Calculated properties

DFT-PBE predicts that a neutral titanium interstitial in cubic dititanium carbide (simulation box of 24 atoms) has a density of electronic states g(E) within roughly 0.4 eV on either side of the Fermi level of 0.628 states/eV per atom.